1. NHF⁺ formation from gas-phase NH2F (e⁻ + NH2F → NHF⁺ + H + 2e⁻): PBE0-D3(BJ)//ωB97X-D3(BJ) (remark: not checked against measurements; a ground state's spin is unsure) thermodynamic threshold (T = 0 K) 15.39 eV
2. monoclinic HfO2 (space group P21/c), titanium-on-hafnium substitution adjacent to a hafnium vacancy (Ti_Hf–V_Hf), minimum-energy geometry along the jump path: HSE06 (remark: a rival form or path lies close; not checked against measurements) lowest eigenvalue of the elastic dipole tensor in charge state -4, with the Fermi level at the VBM (positive for lattice expansion) -0.3 eV, second-largest principal value of the elastic dipole tensor Pij at q = -4 with the Fermi level at the valence band edge (positive sign for expansion) 1.3 eV, largest eigenvalue of the defect force-dipole tensor at charge -4, with the Fermi level at the valence band edge (positive when the defect expands the lattice) 18.7 eV
3. amorphous Al2SiO5, reaction Si-O + H2O → Si-OH + H-O of one molecule with one Si-O bond, at one 1.66 Å bond picked as typical, with the attacked Si bonded to 4 O, and the leaving O to 1 Si and 2 Al at angles of 106° and 116° to the bond: r2SCAN+rVV10 (remark: not checked against measurements; a learned potential made the glass; other bonds change too; the search is unsure in glasses with a metal) ΔE(free molecule + empty glass → pre-reaction complex) -0.97 eV
4. Sn–Tl pair (neutral atoms, isolated), zero of energy at infinitely separated atoms, lowest electronic state obtained: scalar-relativistic LDA (remark: not checked against measurements; lacks spin-orbit coupling, which matters here) interatomic potential energy U(r) at r = 1.2 Å 141.8 eV, interatomic potential energy U(r) at r = 1.3 Å 90.97 eV, interatomic potential energy U(r) at r = 1.4 Å 58.41 eV, interatomic potential energy U(r) at r = 1.5 Å 37.42 eV, interatomic potential energy U(r) at r = 1.6 Å 23.76 eV, interatomic potential energy U(r) at r = 1.8 Å 8.893 eV